First-principles data

* SnPtSSe3 (space group P3m1), neutral Sn vacancy, 24-atom cell, from the pure elements: optB88-vdW (remark: doubtful: it includes the strain energy of another functional's geometry) defect formation energy 3.28 eV
* La3BiTe2 (space group C2/m): HISS computed VBM–CBM gap 0.00 eV
* Fe2Pd3Au(110) slab (space group P4/mmm), 5.8 Å slab: LDA (remark: doubtful) near-Fermi-level density of states (DOS, window half-width ≈ 0.2 eV) 0.848 states/eV per atom, spin polarization ratio near the Fermi energy -56.01 %
* Ta4Mo3(100) slab (space group C2/m), 10.1 Å slab: r²SCAN surface formation energy 3.02 J/m^2
* InGaSb2 (space group Pmc21), (110) surface, 11.6 Å film: HSE06 IP 4.86 eV
* Nb4Mn5Al (space group P4/mmm): GGA-PBEsol (remark: without LO-TO splitting) top zone-centre optical mode 350 cm^-1
* Pb4GeTe5 (space group I4), (110) surface, 21.3 Å film: r²SCAN surface formation energy 0.25 J/m^2
* InNiBi(110) slab (space group F-43m), 11.2 Å slab: HSE06 computed VBM–CBM gap 0.00 eV
* PdSeO3, neutral Pd vacancy in a sheet, 40-atom supercell: r²SCAN total spin magnetic moment of the cell 2 μ_B, largest on-site spin moment 0.301 μ_B
* SnP2 (space group Pa-3): HSE06 near-Fermi-level density of states (DOS, window half-width ≈ 0.4 eV) 0.143 states/eV per atom
* Ti3Nb2Al2(0001) slab (space group R-3m), 6.7 Å slab: LDA computed VBM–CBM gap 0.00 eV
* Sc5CuSe6S2 (space group R3m): LDA (remark: doubtful: it includes the strain energy of another functional's geometry) ΔE_mix vs. F-43m Sc5CuS8 and F-43m Sc5CuSe8 1.913 meV per atom
* VRuCoGa (space group P4mm): r²SCAN near-Fermi-level density of states (DOS, window half-width ≈ 0.2 eV) 0.522 states/eV per atom, average Fermi velocity 2.031 10⁵ m/s, spin polarization ratio near the Fermi energy 83.19 %, largest on-site spin moment 1.049 μ_B
* CaCuIn (space group P31m), neutral Cu-on-In antisite, 27-atom cell, from the pure elements: HSE06 (remark: doubtful: it includes the strain energy of another functional's geometry) defect formation energy 0.86 eV
* YInSe2 (space group R-3m), neutral Y vacancy, 28-atom cell, μi = μi(pure element): r²SCAN defect formation energy 6.78 eV
* Hf6Si2P (space group P-62m): r2SCAN+SOC near-Fermi-level density of states (DOS, window half-width ≈ 0.2 eV) 0.254 states/eV per atom